Computed values

| Compound | Symmetry | Method | V/N [A^3/atom] |
|---|---|---|---|
| TiTcO4 | I4_1md, tetragonal | DFT (r2SCAN) | 11 |